According to r2SCAN+rVV10, tetragonal Si3Ge(112) [diamond structure (110)] covered by face-centered cubic Al(110), coincidence cell 4 has a smallest cross-interface atomic separation of 2.45 Å and an interface dipole of -0.613 eV. At the DFT (r2SCAN) level, ZnIrZr2 (Fm-3m) shows an enthalpy of formation of -0.6 eV/atom. According to r2SCAN+rVV10, monoclinic ScTaO4(110) covered by orthorhombic perovskite GdGaO3(100) has a W_sep of 1.96 J/m2, a smallest cross-interface atomic separation of 1.93 Å and an interface dipole of -0.605 eV. At the r2SCAN+rVV10 level, Pnma PtSi(100) on P63mc AlN(10-10) (remark: this method failed a lab check: work of separation) shows a W_sep of 2.20 J/m2. At the r2SCAN+rVV10 level, α-SrTa2O6(100) covered by hexagonal Nb2AlC(0001) shows a smallest cross-interface atomic separation of 1.98 Å and an interface dipole of 1.14 eV. At the DFT (r2SCAN) level, Cd4TeS3 (R3m) shows a shear modulus G of 16 GPa and a modulus of elasticity in tension of 44 GPa. At the r2SCAN+rVV10 with HSE06 band edges level, a monoclinic PbTi3O7(100)/cubic SrTiO3(110) stack shows a valence band discontinuity ΔEv (positive if higher in the film) of 0.830 eV and a conduction band discontinuity ΔEc (positive if higher in the film) of 0.781 eV. According to DFT (r2SCAN), ScZr (P-6m2) has a crystal density of 4.72 g/cm3, an energy relative to competing phases of 37 meV atom⁻¹, an E_coh per atom of 4.83 eV/atom and a N(EF) of 1.26 per eV per atom. According to r2SCAN+rVV10, fcc Cu(100) covered by hexagonal NbAu2(11-20) has a W_sep of 3.65 J/m2, a smallest cross-interface atomic separation of 2.51 Å and a junction contact potential of 0.686 eV. At the r2SCAN+rVV10 level, Fm-3m Rh(110) on I41/amd TiO2(101), fit 2 (remark: this method failed a lab check: work of separation) shows a W_sep of 1.56 J/m2. According to r2SCAN+rVV10, Ag(001) on ZnTiO3(10−14) (ilmenite structure) has an interfacial distance of 1.79 Å. According to r2SCAN+rVV10 with HSE06 band edges, monolayer HfSeS stacked on monolayer HfSe2 has a conduction band discontinuity ΔEc (positive if higher in the top layer) of 0.0199 eV. According to DFT (r2SCAN), BeTe(001) contacted by Li has an interfacial energy σ of -2.70 J/m2. At the r2SCAN+rVV10 level, hexagonal Sc5Si3(10-10) covered by face-centered cubic Pt(100) shows a W_sep of 5.31 J/m2, a smallest cross-interface atomic separation of 2.35 Å and a junction contact potential of 2.69 eV. According to r2SCAN+rVV10 with HSE06 band edges, an orthorhombic BeSiN2(010)/t-ZrO2(100) stack has a valence band discontinuity ΔEv (positive if higher in the film) of 1.41 eV and a conduction band discontinuity ΔEc (positive if higher in the film) of 2.22 eV. At the r2SCAN+rVV10 with HSE06 band edges level, an orthorhombic Ba3P4(010)/hexagonal ZnO(11-20) stack shows a valence band discontinuity ΔEv (positive if higher in the film) of 2.44 eV and a conduction band discontinuity ΔEc (positive if higher in the film) of 0.990 eV. According to r2SCAN+rVV10, rhombohedral InSe(0001) covered by CaCu5-type ThIr5(0001) has a smallest cross-interface atomic separation of 2.41 Å and an interface dipole of -0.279 eV. At the r2SCAN+rVV10 level, Pnma SrSnO3(010) on P4/nmm BiOBr(001) shows a W_sep of 0.420 J/m2, a smallest cross-interface atomic separation of 3.05 Å and an interface dipole of 0.781 eV. At the r2SCAN+rVV10 level, tetragonal AlGaAs2(100) [zincblende (110)] covered by hexagonal Sr(10-11) shows a smallest cross-interface atomic separation of 2.89 Å and an interface dipole of -2.20 eV. According to HSE06 + spin-orbit coupling, Al0.5625Ga0.4375N/In0.125Al0.875N on AlN(0001) has a conduction band discontinuity ΔEc (positive if higher in the second layer) of -0.110 eV, a calculated band gap Eg of the first layer of 4.54 eV and a calculated band gap Eg of the second layer of 4.46 eV. At the r2SCAN+rVV10 with HSE06 band edges level, a cubic Mg3NF3(100)/orthorhombic LiC(011) stack shows a valence band discontinuity ΔEv (positive if higher in the film) of 0.700 eV and a conduction band discontinuity ΔEc (positive if higher in the film) of 1.54 eV. According to DFT (r2SCAN), CoPt on amorphous Al2O3 (remark: a learned potential made the glass; this method failed a lab check: effective work function on HfO₂) has a gate electrode EWF of 5.00 eV. At the r2SCAN+rVV10 with HSE06 band edges level, I4/mcm W5Si3(100) on Ia-3 Sc2O3(100) (remark: this method failed a lab check: a barrier's change between two metals on one substrate) shows an n-type SBH of 1.46 eV and a p-type SBH of 4.22 eV. According to r2SCAN+rVV10, tetragonal PdSe(001) covered by trigonal Sc2C(0001) has a smallest cross-interface atomic separation of 2.54 Å and an interface dipole of -0.904 eV.